According to transition-state theory on rev-vdW-DF2//r²SCAN+rVV10 (no better than guessing on published processes), the initial uptake of HfCl4 after the inhibitor tris(dimethylamino)(methyl)silane (100 Pa; a layer with a one-molecule gap in each cell wherever it stays) on bare Cu(111) vs. a-SiO2 (4.1 OH/nm²) (precursor pressure at the surface 10 Pa) (remark: this method missed its lab check on sticking probabilities; first steps on ideal surfaces, not a film's selectivity; one patch of a glass that a learned potential made; the limits are for a further step that takes 1 s or no time; the slab has a lower form; this approach missed its lab check on selectivity; uptake on SiO2 may be too high) has a lower limit of log10 of the uptake rate on Cu(111) over that on SiO2 (150 °C) of -8.8, a lower limit of log10 of the uptake rate on Cu(111) over that on SiO2 (250 °C) of -10.1, a lower limit of log10 of the uptake rate on Cu(111) over that on SiO2 (350 °C) of -10.8, a upper limit of log10 of the uptake rate on Cu(111) over that on SiO2 (150 °C) of 0.0, a upper limit of log10 of the uptake rate on Cu(111) over that on SiO2 (250 °C) of 0.0 and a upper limit of log10 of the uptake rate on Cu(111) over that on SiO2 (350 °C) of 0.2.